Ni4Si [No. 87], zinc substituting for nickel (Zn(Ni)), 6.25% Zn / r2SCAN meta-GGA / density of states within about 0.4 eV of the Fermi level: 0.952 states/eV per atom
Sr2Ca2La4In7Sn [No. 8], middle pair / HSE06 hybrid DFT (remark: doubtful: it includes the strain energy of another functional's geometry) / interaction energy of the pair (negative for attraction): 0.095 eV
Li3LaNb4O12 [Im-3] / r2SCAN+SOC / density of states within about 0.4 eV of the Fermi level: 0.197 states/eV per atom
MnAl4 [No. 87] / PBEsol+DMFT / calculated band gap: 0.0 eV
LaScAl2(110) surface [No. 123], 12.5 Å film / DFT (PBEsol) / surface energy: 1.2 J/m²
LaIrRhSb2 [No. 129], neutral missing antimony atom (V(Sb)) (4-fold site), 30-atom cell / HISS / density of states within about 0.4 eV of the Fermi level: 0.501 states/eV per atom
TiGaAl [I41/amd], (001) surface, 12.0 Å film / r2SCAN meta-GGA / mean distance to the nearest neighbour: 2.698 Å / distance between the film's outermost nuclei: 10.33 Å / shortest distance between two atoms: 2.661 Å
OsTlOCl4, two-dimensional structure / r2SCAN meta-GGA / work function: 6.7 eV
In4Ga4As3Sb5 [No. 25], sulfur substituting for arsenic (S(As)) (site 3 of 3), 1 in 6 / SOGGA (remark: doubtful) / substitution energy: -0.1 eV
Ca2HgI4 [No. 166], two-dimensional structure, 1 layer / HSE06 hybrid DFT (remark: doubtful: it includes the strain energy of another functional's geometry) / energy of formation: -1.6 eV per atom
Rb4SSe [No. 123] / HSE06 hybrid DFT / calculated smallest direct gap: 2.761 eV
MoFe4(101) surface [No. 139], 8.4 Å film / DFT (PBEsol) / surface energy: 3.0 J/m²